Simulation summary

Formula  Space group  Case  Functional  n at 589 nm (HSE06, for ħω < direct Eg)  HSE06 birefringence at 589 nm (if below the direct band gap)
double perovskite Sr2AlTaO6  Fm-3m  wavelength: 589  HSE06 with independent particles, at 589 nm  1.98  0.000
Ti₂InLiO₆  Pmc2₁, no. 26  wavelength: 589  HSE06 with independent particles, at 589 nm  2.20  0.050
rock-salt SrTe  -  wavelength: 589  HSE06 with independent particles, at 589 nm  2.46  0.000
Mg₂AsI₆Br  P1̄, no. 2  wavelength: 589  HSE06 with independent particles, at 589 nm  2.36  0.206